DFT results

Q: What does PBEsol on rescaled r2SCAN geometries give for a free-standing 1.11 nm thick (10-10) film of Ni2Al3 (P-3m1) (10 atomic layers, both faces Al-terminated) (remark: not checked against measurements)?
A: The excess energy over the bulk crystal (0 K, surplus atoms referred to Al metal) is 0.246 eV/atom and the excess energy per nominal surface area (0 K, surplus atoms referred to Al metal) is 1.62 J/m².

Task: estimate the HSE06 result for Mg_Se in free-standing monolayer 2H-WSe₂ (remark: such values missed their lab check).
Answer: transition level above valence band (+1/0) 0.43 eV, transition level below conduction band (+1/0) 1.64 eV, transition level relative to the vacuum level (+1/0) -5.04 eV, transition level above valence band (0/-1) 1.68 eV, transition level below conduction band (0/-1) 0.40 eV and transition level relative to the vacuum level (0/-1) -3.80 eV

Q: What does r²SCAN give for an O atom (bonded to 3 Ga; 3.67 Å from the defect) at an O vacancy with two H 4.2 and 7.2 Å away (charge +2; as one H on metal and a hydroxyl; the missing O was bonded to 3 Ga; the metals nearest to the vacant site are Ga at 1.9 Å, Ga at 2.2 Å, Ga at 2.3 Å, Ga at 3.0 Å and Ga at 3.0 Å) in non-crystalline In-Ga oxide of metal composition In:Ga = 1:5 (remark: not checked against measurements; a learned potential made the glass; without the cell's charged background, about 0.2 eV higher per unit of positive charge; with the core hole its sign may differ)?
A: The initial-state O 1s binding-energy shift (relative to its element's mean in the defect-free film) is 0.94 eV and the initial-state O 1s binding-energy shift (relative to the same atom without the defect) is 0.09 eV.

Q: What does rev-vdW-DF2 give for TiF₃ adsorbed on the Si/Ti termination of Ti₅Si₃(0001) (remark: the program warned about an electronic state)?
A: The shortest bond from adsorbate Ti to surface Ti is 2.59 Å, the shortest bond from adsorbate Ti to surface Si is 2.84 Å, the shortest bond from adsorbate F to surface Ti is 2.05 Å and the Ti-F bond length within the adsorbate is 1.97 Å.

Task: estimate the r²SCAN result for one impact of a neutral 35 eV Ar atom on bare TiN(100) (incident along the normal, aimed at a point 0.1 Å from the middle of the widest gap between the top atoms, on a line that passes 1.40 Å from N at the top and 1.58 Å from N at the top, slab at 0 K, at the moment of the greatest force on the projectile) (remark: not checked against measurements; one trajectory, not a mean).
Answer: potential energy (relative to the slab at rest and the projectile far away) 16.80 eV

Task: estimate the HSE06 on r2SCAN geometries result for an O atom (neighbours In at 2.02 Å (which has 4 O), In at 2.17 Å (6 O), In at 2.18 Å (6 O); 3.15 Å from the defect) at an O vacancy with one H 2.3 Å away (charge 0; as H on metal; the missing O was bonded to 3 In and 1 Zn; the metals nearest to the vacant site are In at 1.9 Å, In at 2.0 Å, In at 2.7 Å, Zn at 2.7 Å and In at 3.4 Å) in In-Ga-Zn oxide (amorphous, 5:1:3 metal atomic ratio) (remark: not checked against measurements; a learned potential made the glass; the structure isn't a minimum in HSE06; this form is never the stable one in HSE06).
Answer: isotropic ¹⁷O hyperfine coupling -39.6 MHz, principal ¹⁷O hyperfine value (smallest in size) -27.1 MHz, principal ¹⁷O hyperfine value (middle in size) -27.9 MHz and principal ¹⁷O hyperfine value (largest in size) -63.9 MHz

Task: estimate the r2SCAN+rVV10 result for the ligand transfer F* + HCOOH → HCOO* + HF, which hands HCOO to a top Si atom (originally bonded to 3 O and 1 F) on am-SiO₂ with 4.1 F per nm² of surface (1.45 nm² cell) (remark: one patch of a glass that a learned potential made; the surface is metastable, as it has a lower form).
Answer: Bader charge of the reacting Si atom at the transition state 3.36 e, Bader charge of the reacting F atom at the transition state -0.81 e and Bader charge of the reacting H atom at the transition state 0.69 e

Task: estimate the RPBE//rev-vdW-DF2 result for the reaction Rh(acac)(cod)* → Rh(CH3C(O)CHC(CH2)O)(cod)* + H* on Rh(111) precovered with 5.7 CO per nm² (1.57 nm² cell, acac: acetylacetonate, cod: 1,5-cyclooctadiene) (remark: the reactant is unbound in this method, so this means little).
Answer: activation barrier from the adsorbed reactant 0.61 eV

Task: estimate the optB88-vdW on rev-vdW-DF2 geometries result for an ordered monolayer of the sulfonic acid C12H26O3S (R-SO3H → RSO3* + ½ H2, R = dodecyl) on bare Ag(111) (3.47 molecules per nm², 1 per cell) (remark: this kind of calculation missed its lab check; such changes were mostly too negative; noisy by about 0.05 eV).
Answer: change in work function on coating 0.78 eV

Task: estimate the r2SCAN + transition-state theory result for interstitial H in amorphous In-Ga-Zn oxide (In:Ga:Zn = 1:3:2) (mean over sites) (remark: a learned potential made the glass; not checked against measurements; in r2SCAN it would probably ionise first at some sites; leaves out hops that are too fast for the theory, which lowers the mean).
Answer: log10 of the lowest-barrier hop's rate per second (charge -1, H moves among the metals, at 400 °C) 6.9

Q: What does r²SCAN give for an In atom (bonded to 6 O; 3.84 Å from the defect) at interstitial H (charge +1; as a hydroxyl; nearest metals In at 2.5 Å, Zn at 2.6 Å, In at 2.6 Å, Zn at 2.7 Å and Zn at 2.8 Å) in In-Ga-Zn oxide (amorphous, 2:1:3 metal atomic ratio) (remark: not checked against measurements; a learned potential made the glass; without the cell's charged background, about 0.2 eV higher per unit of positive charge; with the core hole its sign may differ)?
A: The initial-state In 1s binding-energy shift (relative to its element's mean in the defect-free film) is 0.20 eV and the initial-state In 1s binding-energy shift (relative to the same atom without the defect) is 0.07 eV.

Q: What does HSE06 on r2SCAN geometries give for a Ga atom (bonded to 4 O; 3.96 Å from the defect) at interstitial H (charge -1; as H on metal; nearest metals Zn at 1.6 Å, Zn at 2.0 Å, Zn at 3.2 Å, Ga at 3.2 Å and Zn at 3.5 Å) in non-crystalline Ga-Zn oxide of metal composition Ga:Zn = 1:1 (remark: such values missed their lab check; a learned potential made the glass; usually not the lowest form at this charge)?
A: The quadrupole coupling C_Q of ⁷¹Ga is -22.7 MHz.

Task: estimate the HSE06-D3(BJ) on r2SCAN+rVV10 geometries result for a 6-layer stack of WS2 in AbA BcB CaC AbA BcB AbA stacking (sites lettered from the bottom, anions in capitals) (remark: not checked against measurements).
Answer: electrostatic potential step (vacuum above minus below) -148.8 mV and out-of-plane 2D polarization (positive upward) -1.318 pC/m

Q: What does harmonic transition-state theory on RPBE//rev-vdW-DF2 give for the reaction TaCp(NH)(CO)* → TaCp(NH)* + CO* on N-terminated ε-TaN(10-11)?
A: The log10 of the forward rate constant in s⁻¹ (200 °C) is 2.4, the log10 of the forward rate constant in s⁻¹ (300 °C) is 4.4, the log10 of the forward rate constant in s⁻¹ (400 °C) is 5.7 and the log10 of the backward rate constant in s⁻¹ (300 °C, per site at unit coverages) is 8.8.

Q: What does HSE06 on r2SCAN geometries give for substitutional Si on the B site at the B-core 30° Shockley partial in cubic BAs (#216) (Burgers vector 1/6⟨112⟩, line along ⟨110⟩, glide plane (111), core structure: glide set, with its core atoms paired along the line, one defect per 13.5 Å of line) (remark: the same calculation in r2SCAN missed its lab check in Si; includes the potential of a charged line, which depends on the cell)?
A: The binding energy to the dislocation (positive if they attract, charge +1) is 1.01 eV.

Q: What does DD-PBE0 on HSE06 geometries give for Ir replacing Zr in monoclinic ZrO₂ (charge +1, spin 1, about C1 symmetry) (remark: the ground state is unsure)?
A: The net spin on all the Ir atoms is 1.24 electrons, the net spin on all the O atoms is 0.73 electrons and the net spin on all the Zr atoms is 0.03 electrons.